First-principles data

Task: estimate the DFT-r2SCAN result for I substituting for Te (site 2 of 2) in Zn5STe4 in Cm (1 in 12).
Answer: substitution energy 1.42 eV